{"formula": "electron-induced heterolytic cleavage CoO2 → CoO⁺ + O⁻ in the gas phase", "xc": "CCSD(T)//ωB97X-D3(BJ)", "remark": "not checked against measurements; a ground state's spin is unsure", "0 K thermochemical threshold energy [eV]": 10.57}
{"formula": "gas-phase ion-pair formation e⁻ + Ir(MeCp)(C2H4) → Ir(MeCp)⁻ + C2H4⁺ + e⁻", "xc": "r²SCAN-D4//ωB97X-D3(BJ)", "remark": "not checked against measurements", "0 K thermochemical threshold energy [eV]": 12.07}
{"formula": "gas-phase dissociative ionization e⁻ + Sn(dmamp) → Sn⁺ + dmamp + 2 e⁻", "case": "dmamp: 1-dimethylamino-2-methyl-2-propoxo", "xc": "ωB97M-V//ωB97X-D3(BJ)", "remark": "not checked against measurements", "0 K thermochemical threshold energy [eV]": 10.76}
{"formula": "the gas-phase dissociative ionization e⁻ + InH3 → InH2⁺ + H + 2 e⁻", "xc": "B2GP-PLYP-D3(BJ)//ωB97X-D3(BJ)", "remark": "not checked against measurements", "0 K thermochemical threshold energy [eV]": 9.60}